Computed values

LDA predicts that IrZr2 in I4/mcm has a density of states within about 0.4 eV of the Fermi energy of 1.087 states/eV per atom.
r²SCAN gives Cd2SSe in P4/mmm (remark: doubtful) a density of states within about 0.4 eV of the Fermi energy of 0.051 states/eV per atom.